At the PBE+D3(BJ) level, the Nb_{Mo}× defect in MoNbSe4 (space group Cm, no. 8) (36-atom cell) (remark: doubtful) shows a DOS near EF (about ±0.4 eV) of 0.496 states/eV per atom.
According to r2SCAN, the As_{Se} defect (site 7 of 7) in Ti4SSe7 (space group Pm, no. 6) (1 in 28) (remark: doubtful: it includes the strain energy of another functional's geometry) has a substitution energy of 1.14 eV.